With r²SCAN+rVV10, we obtain for the reaction O-H* + GeCl4 → O-GeCl3* + HCl on dehydrated amorphous SiO₂ with 1.4 free OH groups per nm² and strained, exposed Si atoms (1.45 nm² supercell) (remark: one patch of a glass that a learned potential made; the slab has a lower form) a H-Cl distance at the transition state (a bond that the reaction forms) of 1.61 Å, a Ge-O distance at the transition state (a bond that the reaction forms) of 1.88 Å, a O-H distance at the transition state (a bond that the reaction breaks) of 1.14 Å, a Ge-Cl distance at the transition state (a bond that the reaction breaks) of 2.65 Å and a lower bound on the transition state's imaginary frequency of 340 cm-1.